Simulation summary

Si(100)-(2×1), with one H on each dimer atom, etch step (*Si)2(*SiH)Si• + HCl(g) → (*Si)2(*SiH)SiCl + H(g) (the dangling bond taking Cl from HCl), 1.18 nm² cell / HSE06-D3(BJ)//r²SCAN+rVV10 with a CCSD(T) cluster correction (remark: this method missed its lab check on barriers; semilocal DFT tends to lower or remove radicals' barriers) / intrinsic activation barrier (referenced to the adsorbed reactants): 1.03 eV / transition-state energy relative to the separated reactants: 0.87 eV / E<sub>a</sub>,rev (from adsorbed products): 0.54 eV / effective activation energy E<sub>a</sub>,eff (largest rise from any state to any subsequent state, desorption included): 1.03 eV
F-terminated Ge(111) (one F per surface Ge atom), etch step H(g) → H (on the site's neighbour Ge), with the surface's Ge-Ge parted (the first reaction of H• near the Ge-Ge back bond of (*Ge)2GeF2; once the site has reacted with 1 F2), simulation cell of 1.25 nm² / r²SCAN+rVV10 (remark: this method missed its lab check on barriers; an adsorbed atom starts beneath the surface; another bond may react more easily; no saddle was found; semilocal DFT tends to lower or remove radicals' barriers) / activation barrier with respect to the path's initial configuration: 0.00 eV
α-quartz SiO<sub>2</sub>(10-10) with 7.6 vicinal silanols per nm², etch step (*O)SiF3 + HF(g) → *OH + SiF4(g) (HF breaking the last Si-O back bond, with a neighbouring group of the surface as the proton's relay; once the site has reacted with 2 HF), simulation cell of 1.31 nm² / HSE06-D3(BJ)//r²SCAN+rVV10 (remark: r2SCAN+rVV10 missed its lab check on barriers; a higher saddle may lie on the way; other bonds change too; the saddle covers only a later part of the step) / intrinsic activation barrier (referenced to the adsorbed reactants): 0.77 eV / transition-state energy relative to the separated reactants: 0.21 eV
clean (110) surface of GaAs strained in-plane by −1.5%, reaction PH3(g) → PH2* + H* (dissociative adsorption; PH2 goes to the Ga atom and H to the As atom) at two bonded surface atoms (bare Ga and bare As), A = 1.31 nm² per surface cell / ωB97M-V//r²SCAN+rVV10 (remark: r2SCAN+rVV10 missed its lab check on barriers) / transition-state energy relative to the adsorbed state: 1.74 eV / transition-state energy relative to the separated reactants: 0.97 eV / reverse activation barrier E<sub>a</sub>(rev): 1.47 eV
hydroxylated β-Ga2O3(010), with 5.8 terminal OH and 5.8 bridging OH per nm², reaction O-SnMe3* + H2O → O-SnMe2(OH)* + CH4 (co-reactant's ligand exchange; following O-H* + SnMe4 → O-SnMe3* + CH4; the grafted Sn is bonded to one O of the surface), 1.37 nm² cell / HSE06-D3(BJ)//r²SCAN+rVV10 (remark: r2SCAN+rVV10 missed its lab check on barriers) / transition-state energy relative to the adsorbed state: 1.48 eV / transition-state energy relative to the separated reactants: 0.63 eV / E<sub>a</sub>,rev (from adsorbed products): 1.67 eV
clean InN(0001)-(2×2) with In adatoms, reaction Ga(C2H5)3(g) → Ga(C2H5)2* + C2H5* (dissociative adsorption; Ga(C2H5)2 goes to the In adatom and C2H5 to the In rest atom) at an adatom and the nearest rest atom (bare In and bare In), A = 1.30 nm² per surface cell / RPBE//r²SCAN+rVV10 (remark: r2SCAN+rVV10 missed its lab check on barriers; a barrierless path may exist; a lower path may exist) / transition-state energy relative to the adsorbed state: 0.27 eV / reverse activation barrier E<sub>a</sub>(rev): 0.35 eV / overall energy barrier (largest rise from any state to a later one): 0.52 eV
pristine wurtzite ZnO(10-10), etch step *ZnCl + HCl(g) → *ZnCl-Cl + H (on 1 O), where Cl is shared with Zn (HCl splitting its H-Cl bond; once the site has reacted with 1 HCl), simulation cell of 1.34 nm² / r²SCAN+rVV10 (remark: not checked against measurements; no saddle was found) / activation barrier with respect to the path's initial configuration: 0.00 eV
4H-SiC(0001), with one F on each top Si atom, etch step (*C)3SiF + F(g) → (*C)2SiF2 + *C• (F• breaking the Si-C back bond, from the Si side), 0.98 nm² cell / HSE06-D3(BJ)//r²SCAN+rVV10 with a ωB97M-V cluster correction (remark: r2SCAN+rVV10 missed its lab check on barriers; on the hexagonally stacked one of this polytype's two terraces; semilocal DFT tends to lower or remove radicals' barriers) / ΔE‡ relative to the adsorbed state: 0.78 eV / transition-state energy relative to the separated reactants: 0.75 eV / barrier height for the reverse reaction: 1.96 eV
CuCl(110), ligand transfer Cl* + CH3COOH → CH3COO* + HCl, which hands CH3COO to a top Cu atom (originally bonded to 3 Cl), 1.60 nm² cell / HSE06-D3(BJ)//r²SCAN+rVV10 (remark: r2SCAN+rVV10 missed its lab check on barriers; no saddle was found; the ligand ends on another atom; the product has a lower form; the whole slab distorted, so it may not be the real surface) / ΔE‡ relative to the adsorbed state: 1.92 eV
hydroxylated α-Al<sub>2</sub>O<sub>3</sub>(0001) surface with 15.3 nm⁻² of bridging OH, reaction O-H* + O-B(OH)2* → (O)2B(OH)* + H2O (condensation; following O-H* + BCl3 → O-BCl2* + HCl and then O-BCl2* + H2O → O-BCl(OH)* + HCl and then O-BCl(OH)* + H2O → O-B(OH)2* + HCl; the grafted B is bonded to one O of the surface), in-plane supercell area of 1.37 nm² / HSE06-D3(BJ)//r²SCAN+rVV10 (remark: not checked against measurements) / energy barrier: 1.73 eV / activation barrier for the reverse reaction, starting from the adsorbed products: 0.41 eV
clean m-ZrO<sub>2</sub>(001), etch step SF6(g) → F (on 2 Zr) + SF5 (on 1 O and 1 Zr) (SF6 breaking its S-F bond), surface area of 1.07 nm² per cell / RPBE//r²SCAN+rVV10 (remark: not checked against measurements; a lower path may exist; the surface is metastable, as it has a lower form) / ΔE‡ relative to the adsorbed state: 0.94 eV / transition-state energy relative to the separated reactants: 1.32 eV / barrier height for the reverse reaction: 2.91 eV / overall barrier (largest rise from any state to a later one): 1.32 eV
hydroxylated m-HfO<sub>2</sub>(-111) (2.3 terminal OH nm⁻², 2.3 bridging OH nm⁻²), reaction O-H* + SiH2(NHtBu)2 → O-SiH2(NHtBu)* + tBuNH2 (first ligand exchange), in-plane supercell area of 1.31 nm² / RPBE//r²SCAN+rVV10 (remark: r2SCAN+rVV10 missed its lab check on barriers; a more strongly bound state lies off this path; the gas binds more strongly elsewhere, from where a barrier would be higher; the saddle may be that of another motion) / E<sub>a</sub> (largest rise from a local minimum to a saddle point): 0.94 eV